| Crystal | Functional | Remark | Result |
|---|---|---|---|
| Pnma Bi2S3(100) on Fd-3m Si(110) | r2SCAN+rVV10 | - | work of separation (WoS) 1.23 J/m²; d_min (film–substrate) 2.16 Å; interfacial dipole -0.856 eV |
| monoclinic Ga2O3(100) covered by CdSnAs2(100) | r2SCAN+rVV10 | - | work of separation (WoS) 0.247 J/m²; d_min (film–substrate) 2.74 Å; interfacial dipole -0.635 eV |
| hexagonal ZnS(10-10) [4H polytype] covered by TbMg(100) | r2SCAN+rVV10 | this method failed a lab check: work of separation | work of separation (WoS) 2.12 J/m² |
| Cu2CdSiTe4(103) covered by WB2(0001) | r2SCAN+rVV10 | this method failed a lab check: work of separation | work of separation (WoS) 2.91 J/m² |